formula  symmetry  theory  maximum PM-phase persistent d-shell moment [μ_B]  max. instantaneous d moment [μ_B]  mass enhancement m*/m
Al4LaMn  No. 51  PBEsol+DMFT  1.584  2.377  3.068